crystal & case & method & average effective coordination number of Co & average bond distance of Co to its bonded neighbors [Å] & average effective coordination number of Hf & average bond distance of Hf to its bonded neighbors [Å] & average effective coordination number of Zr & average bond distance of Zr to its bonded neighbors [Å] \\
\hline
P42/nmc-phase Hf0.5Zr0.5O2 whose cation sites are 9.38% Co and whose O sites are 4.69% vacant, the vacancies compensating the dopant & σ = 0, single SQS configuration, Zr15Hf14Co3O61 & r2SCAN+rVV10 & 4.9 & 2.077 & 6.7 & 2.130 & 6.7 & 2.150 \\